Computed values

Sc2Ag3YSe6 in C2/m, #12 by DFT-r2SCAN → volume 22.7 Å³/atom
Ga2CuLiSe4 in I-42m, #121 by DFT-r2SCAN → energy above hull 20 meV/atom, cohesive energy 3.45 eV/atom, density 4.89 g/cm³